First-principles data

Crystal  Space group  Functional  Enthalpy of formation [eV per atom]
SrLaAgTe3  Pnma  r²SCAN  -1.50
CuGe10SbTe12  P-3m1  r²SCAN+D4  -0.01
3R-CuAlO2  -  HSEsol  -2.27
AgW19Te6Se32  R3  r²SCAN+rVV10  -0.46
Ba3O2(O2)  I4mm  r²SCAN  -2.45
WBSe3  P-3m1  rev-vdW-DF2  -0.39
Cu2SiS3  Cmc2_1  r²SCAN  -0.55
LiTeOF5  C2/m  r²SCAN  -2.19